Calculated properties

am-InGaZnO₄, In atom (bonded to 5 O and 1 H; to 6 O without the defect; 2.23 Å from the defect) at an O vacancy holding one H (charge +1; as H on metal; the missing O was bonded to 2 In, 1 Ga and 1 Zn; nearest metals Ga at 2.0 Å, In at 2.3 Å, Zn at 2.3 Å, In at 2.4 Å and Zn at 3.3 Å) / r2SCAN (remark: such values missed their lab check, which had only other elements; a learned potential made the glass) / quadrupole coupling C_Q of ¹¹⁵In 151 MHz / field-gradient asymmetry η 0.07